Computed values

GaNiY [#62] was studied in r2SCAN+rVV10, where its bulk modulus equals 102 GPa.
Within phonons alone in r2SCAN, at 300 K, InNi₂Y₂ [#65] is found to have a mean free path of electrons at 300 K of 8.57 nm and a phonon-limited resistivity at 300 K in r2SCAN, with any correction for spin-orbit coupling of 17.48 μΩ cm.
Within DFT (r2SCAN), Pd₃Sc₂Si₂ [#55] is found to have a volume of 16.1 Å³ per atom.
perovskite lanthanum indate was studied in AMSET without the carriers' screening of phonons (r2SCAN's bands fitted to HSE06's, with spin-orbit coupling), where its share of polar phonons in the pure crystal's scattering of electrons at 900 K equals 97 %, its ratio of the best axis's peak power factor with electrons at 900 K by AMSET to the worst axis's at that doping equals 1.2, its peak power factor with electrons at 900 K by AMSET along the best axis equals 2.5 μW/(cm K²), its conductivity with 10¹⁹ electrons per cm³ at 900 K by AMSET equals 11 S/cm and its mobility with 10¹⁹ electrons per cm³ at 900 K by AMSET equals 7 cm²/(V s).
V₂Tb₂O₇ [#227] was studied in DFT (r2SCAN), where its volume equals 11.4 Å³ per atom.
Mn₂ScSiC [#63] was studied in DFT (r2SCAN), where its net magnetic moment equals 0.65 μB per atom.
Within r2SCAN, with HSE06's ε∞, MnY₃O₇ [#20] is found to have a highest vibration at Γ, with the longitudinal shift of 711 cm⁻¹.
Within DFT (r2SCAN), Ti3SnO8 [Immm] is found to have a net magnetic moment of 0.00 μB per atom.